DFT results

[LDA] Al1 In1 P1 Sb1 (Pmc2_1, no. 26): effective mass of electrons = 0.13 m₀
[r2SCAN+D3(BJ)] AlGaNb2O8 (aluminum gallium niobium oxide) (Cm, no. 8): ε∞ (isotropic average) = 4.054, direction-averaged n(0) = 2.013
[r²SCAN] Br1 Cl3 Fr6 H2 (Cm, no. 8), -3% biaxial strain in the (100) plane: distance from Cl to its farthest first-shell neighbor = 3.576 Å, strain component in the direction normal to (100) = 3.203 %
[r²SCAN] Mg4NbS3O2 (Cm): N(E) within ~0.4 eV of EF = 0.415 states/eV per atom, highest zone-center phonon frequency of the computed cell = 467.5 cm-1
[B1WC] MgCdZnO3 (magnesium cadmium zinc oxide) (P3m1, no. 156), -1% biaxial strain in the (0001) plane: theoretical bandgap = 1.81 eV
[r²SCAN] Cs2CdS2 (cesium cadmium sulfide) (Ibam, no. 72), +0.8% biaxial strain in the (010) plane: softest optical mode frequency at q = 0 (negative if unstable) = 39.74 cm-1, ε∞ (isotropic average) = 3.747, direction-averaged n(0) = 1.936
[HSE06+D3(BJ)] ordered ZrS0.5Se1.5 (P1, no. 1): theoretical bandgap = 1.11 eV
[r²SCAN] EuPtAgGe2 (europium platinum silver germanide) (I-4m2, no. 119) (remark: not the ground state; without LO-TO splitting): top zone-centre optical mode = 229 cm-1
[r²SCAN] intermetallic Rh2Cu3 (R-3m, no. 166): theoretical bandgap = 0.00 eV
[PBEsol] LiFeTi2O6 (lithium iron titanium oxide) (R3, no. 146) (remark: not the ground state): elastic constant C33 = 247.5 GPa, elastic constant C44 = 57.68 GPa, highest spin moment of any atom = 3.813 Bohr magnetons, Hill-averaged Poisson ratio = 0.300, polycrystalline longitudinal sound velocity = 7.705 km s⁻¹, transverse acoustic velocity vT in polycrystalline form = 4.119 km s⁻¹
[PBEsol] Pb3SnSeTe3 (P4/mmm), +3% biaxial strain in the (001) plane, other dimensions held (remark: doubtful: the gap is so narrow that the bands may be crossed or inverted): theoretical minimum direct band gap = 0.020 eV
[PBEsol] intermetallic YHfAu4 (P4/mmm, no. 123): resistivity ρ at 300 K = 16.4 micro-ohm cm